1. Ru-Cu-Ni compound Ru4CuNi (P-3m1, no. 164), 2:2 superlattice: revPBE (remark: doubtful: it includes the strain energy of another functional's geometry) energy of formation 0.20 eV/atom